Calculated properties

At the VASP (PBEsol) level, Cu2O doped to 10^15 cm⁻³ with sodium, grown at 500 °C in 10^0 bar of hydrogen with the anion chemical potential a fraction 0.6 of the way from the anion-poor to the anion-rich limit, and subsequently annealed at 500 °C (remark: hydrogen from H2 or its compound with the anion, whichever gives it the lower chemical potential) shows an acceptor level of 0.145 eV and a log10 of the compensating charge per cm³ of 12.75.